Computed values

AM05 predicts that Cd2SnSSe2 (P-3m1) (on the lattice of Pb2SnSSe2) (remark: doubtful: the gap is so narrow that the bands may be crossed or inverted) has a calculated bandgap of 0.03 eV. WC predicts that tetragonal HfAu₂ (I4/mmm) (under 9 GPa pressure) has an average DOS within approximately ±0.2 eV of the Fermi level of 0.459 states/eV per atom and an average electron speed at the Fermi level of 2.950 10⁵ m/s. r2SCAN+D3(BJ) predicts that monoclinic FeNb₂S₆ (Cm) (-0.8% [010] uniaxial strain) (remark: doubtful) has a CBM effective mass of 0.98 m_0. r2SCAN gives rhombohedral MgCN₂ (magnesium cyanamide) (R3̄m) ((112̄0) biaxial strain, ε = -1.5%) a harmonic mean of the directional hole effective masses of 1.159 m_0, an elastic strain energy of 4.721 meV atom⁻¹ and a mean in-plane normal stress in the tension-positive convention of -4.716 GPa. PBEsol predicts that orthorhombic HfZrO₂Se₂ (Pmm2) (under 4 GPa pressure) has a maximum first-shell bond length around hafnium of 1.959 angstrom and a ΔV/V of -3.633 %. PBEsol gives CdCoOS (P4/nmm) an average DOS within approximately ±0.2 eV of the Fermi level of 0.659 states/eV per atom, a spin polarisation in the vicinity of the Fermi level of -25.22 % and a maximum local spin moment of 0.768 μB. mBEEF gives tetragonal CaMgZnSi₂ (I4̄m2) a formation energy per atom of -0.28 eV atom⁻¹. MS1 gives monoclinic YScGe₂O₇ (C2) a calculated bandgap of 4.65 eV. PBEsol+SOC predicts that URh2Ga2 (Fmmm) has a net spin moment of 0.00 μB/atom. PBEsol gives tetragonal GeZrO₃ (P4mm) a median optical transition energy of 6.080 eV. GW (G₀W₀@HSE06) predicts that hexagonal ScIn₃C₃ (P6₃/mmc) has a calculated min. direct gap of 1.019 eV. PBEsol predicts that TiMo2Si3C6 (P3m1) (remark: doubtful: the average over energy may be far from the value at the Fermi level itself, and can even change the other way) has an average DOS within approximately ±0.4 eV of the Fermi level of 0.397 states/eV per atom. r2SCAN predicts that monoclinic TiTa₂NiSi₄ (Pm) has a formation energy per atom of -0.41 eV atom⁻¹. BEEF-vdW predicts that trigonal InGaPSb (P3m1) has a single-crystal elastic constant C44 of 21.69 GPa, a Hill-averaged Poisson ratio of 0.258, an estimated Vickers hardness (empirical correlation) of 4.183 GPa, an isotropic aggregate V_P of 4.167 km s⁻¹, a polycrystalline transverse sound velocity of 2.380 km s⁻¹ and a Debye temperature derived from elastic moduli of 257.4 K. PBEsol+DMFT predicts that CsCl-type cobalt monosilicide (Pm3̄m) (+1% [111] uniaxial strain) has a calculated bandgap of 0.00 eV. r2SCAN+rVV10 predicts that BaCd2 (Imma) has a volume of 31.0 Å³ per atom. BLYP gives trigonal BaMoV₂O₈ (P3̄m1) (remark: doubtful: it includes the strain energy of another functional's geometry) a formation energy per atom of -2.59 eV atom⁻¹. SG4 gives tetragonal Ir₃Al (I4/mcm) ((001) biaxial strain, ε = +1%) an average DOS within approximately ±0.2 eV of the Fermi level of 0.803 states/eV per atom, an elastic strain energy of 3.721 meV atom⁻¹ and a mean in-plane normal stress in the tension-positive convention of 4.072 GPa. PET-OMAD-S (machine-learned potential) gives tetragonal Ag₈Ge (I4/mmm) a volume of 16.7 Å³ per atom. HSE06+D3(BJ) predicts that BaVI4 (P2/m) (spins up-up-down) has a maximum local spin moment of 2.689 μB and a relative energy (FM start = 0) of -0.333 meV per V atom. PET-OMAD-S (machine-learned potential) predicts that monoclinic Cd₆SnS₃Se₄ (Cm) ((001) biaxial strain, ε = +1%) has an elastic strain energy of 1.451 meV atom⁻¹ and a mean in-plane normal stress in the tension-positive convention of 1.059 GPa. HSE06 predicts that monoclinic La₄TaAs₂Te (P2/m) has a volume of 30.6 Å³ per atom. r2SCAN predicts that tetragonal Ni₈Ge (I4/mmm) has a net spin moment of 0.44 μB/atom. PBEsol gives tetragonal Co₂TaSi₂ (I4/mmm) ((100) biaxial strain, ε = +1.2%) a volume of 12.6 Å³ per atom. MS-PBEl predicts that hexagonal CoCd (P6/mmm) (parallel (FM) spin order) has a net spin moment of 0.68 μB/atom. r2SCAN+rVV10 gives trigonal Mo₂MnS₂Se₄ (P3m1) (remark: not the ground state; doubtful) a volume of 20.4 Å³ per atom. r2SCAN+rVV10 predicts that trigonal HfVSe₂Te₂ (P3m1) (under 1.5 GPa pressure) has an average DOS within approximately ±0.2 eV of the Fermi level of 0.494 states/eV per atom, a spin polarisation in the vicinity of the Fermi level of 67.16 % and a maximum local spin moment of 1.607 μB. PBEsol gives hexagonal Cd₃PtGa₃Ge₂ (P6̄2m) (under 3 GPa pressure) a volume of 18.0 Å³ per atom. r2SCAN gives rhombohedral Ti₂CuAl₂ (R3m) (-2% [0001] uniaxial strain) an average strain perpendicular to the loading direction of 0.459 %. HSE06 gives NaBe2Zn2P3 (R3m) (R3m order with 50% unlike pairs) a median optical transition energy of 5.333 eV and a relative energy vs. the R3̄m ordering with 67% heteroatomic pairs of -18.56 meV atom⁻¹. LDA gives Nb3MoRu2 (P4/mmm) a volume of 15.4 Å³ per atom. r2SCAN gives TaAlSi (P21/m) (-0.75% biaxial strain in the (010) plane) a maximum first-shell bond length around aluminum of 3.119 angstrom and an out-of-plane strain normal to (010) of 0.806 %.